Calculated properties

r2SCAN+rVV10 gives the etch step (*Ge)3GeH + F2(g) → (*Ge)2GeHF + *GeF (F2 breaking the Ge-Ge back bond) on Ge(111) surface with each topmost Ge atom bonded to one H atom (1.25 nm² surface cell) a Δμ per cell along the outward normal (final minus initial surface, any gaseous product removed) of -0.12 e Å.

r2SCAN+rVV10 gives the etch step COF2(g) → COF (on 1 Ge and 1 Si) + F (on 1 Si) (COF2 breaking its C-F bond) on bare (100) surface of Si0.5Ge0.5, p(2×2) reconstructed with tilted dimers (1.22 nm² surface cell) (remark: one random arrangement of the alloy) an out-of-plane dipole change per cell with the reaction products still adsorbed (relative to the surface before reaction, positive outwards) of -0.02 e Å.

r2SCAN+rVV10 gives the etch step (*N)(*O)2Si(NH2) + HF(g) → (*O)2SiF(NH2) + *NH (HF breaking the Si-N back bond, with a neighbouring group of the surface as the proton's relay) on amorphous Si2N2O terminated with 1.7 NH2, 3.4 OH and 3.4 NH groups per nm² (fourfold-coordinated Si, initially 1.63/1.64 Å from its O neighbors and 1.71/1.72 Å from its N neighbors, 1.72 Å bond dissociates, 1.18 nm² simulation cell) (remark: its edge-sharing tetrahedra may be unusually reactive; one patch of a glass that a learned potential made; one site of one small amorphous model; the surface is metastable, as it has a lower form) an out-of-plane dipole change per cell with the reaction products still adsorbed (relative to the surface before reaction, positive outwards) of 0.09 e Å.

r2SCAN+rVV10 predicts that the reaction O-H* + InMe3 → O-InMe2* + CH4 (first ligand exchange) on β-Si3N4(0001) with 6.0 OH and 6.0 NH per nm² (1.50 nm² cell) has an outward dipole moment of the cell at the transition state relative to the unreacted surface of 0.48 e Å and a Δμz per cell (z outward, surface after the step minus surface before, any gaseous product removed) of 0.72 e Å.

r2SCAN+rVV10 predicts that a neutral N atom on C's site in H-covered diamond(111) (0.88 nm² supercell) (remark: a carrier lies partly on the slab's underside; a state is metallic, and so sensitive to the k-mesh) has a change in the cell's outward dipole (with N in the top atomic layer, from the slab with N in the eighth atomic layer) of -0.56 e Å and a change in the cell's outward dipole (with N in the fourth atomic layer, from the slab with N in the eighth atomic layer) of -0.20 e Å.

r2SCAN+rVV10 predicts that the reaction O-SiCl3* + H2O + pyridine → O-SiCl2(OH)* + pyridine·HCl (co-reactant's ligand exchange; following O-H* + SiCl4 → O-SiCl3* + HCl; the grafted Si is bonded to one O of the surface) on OH-terminated α-cristobalite SiO2(101) with 4.9 OH nm⁻² as single silanols (1.63 nm² supercell) has a Δμz per cell (z outward, surface after the step minus surface before, any gaseous product removed) of 0.39 e Å.

r2SCAN+rVV10 gives the reaction O-H* + Mg(EtCp)2 → O-Mg(EtCp)* + EtCpH (first ligand exchange) on hydroxylated Al2O3(0001) of the α phase, with 15.3 bridging OH groups per nm² (1.37 nm² supercell) a Δμz per cell (z outward, surface after the step minus surface before, any gaseous product removed) of -0.61 e Å.

r2SCAN+rVV10 predicts that the etch step NF3(g) → 3 F (each on 1 Ga) + N (on 1 N), which frees N2, with the surface's Ga-N formed, and Ga-N and Ga-N parted (NF3 breaking its N-F bond) on GaN(10-10) (clean surface) (0.99 nm² surface cell) has an out-of-plane dipole change per cell with the reaction products still adsorbed (relative to the surface before reaction, positive outwards) of -0.93 e Å.